Simulation summary

When N2SeS2O2 (C2/c) (at 2 GPa) is calculated with HSE06+D3(BJ), the frequency of the lowest Γ-point optical mode (negative values denote imaginary frequencies) is 39.85 cm-1.
When Cd3Hg2S4Se (R3m, No. 160) is calculated with Stillinger-Weber (force field), the frequency of the lowest Γ-point optical mode (negative values denote imaginary frequencies) is 38.86 cm-1.
When Cs2BaPtO4 (I-4m2, No. 119) is calculated with MACE-MPA-0 (machine-learned potential), the frequency of the lowest Γ-point optical mode (negative values denote imaginary frequencies) is -105.8 cm-1.
We ran SevenNet-l3i5 (machine-learned potential) on TaNb2Ti2N5 (P3m1) and found that its frequency of the lowest Γ-point optical mode (negative values denote imaginary frequencies) is 68.57 cm-1.
We ran HSE06 on Hf2WAu (P4/mmm, No. 123) and found that its frequency of the lowest Γ-point optical mode (negative values denote imaginary frequencies) is 90.32 cm-1.
We ran PBEsol on Co3CuAl2 (P4mm, No. 99) (+3% biaxial strain in the (001) plane) and found that its frequency of the lowest Γ-point optical mode (negative values denote imaginary frequencies) is 140.3 cm-1.
When CdSnSe2 (P4/mmm, No. 123) is calculated with PBEsol, the frequency of the lowest Γ-point optical mode (negative values denote imaginary frequencies) is 40.06 cm-1.
When Ni3InSn2 (P6/mmm, No. 191) (+3% biaxial strain in the (0001) plane, other dimensions held) is calculated with PBEsol, the frequency of the lowest Γ-point optical mode (negative values denote imaginary frequencies) is 84.51 cm-1.